DFT results

Within PBEsol, Sr2TlIO6 (R3) (remark: doubtful: two programs disagree under PBEsol) is found to have a direction-averaged hole mass mh (harmonic mean) of 2.826 m_0.
LaZn3Al (I4mm) was studied in HISS+SOC, where its density of states within about 0.2 eV of the Fermi energy equals 0.328 states/eV per atom.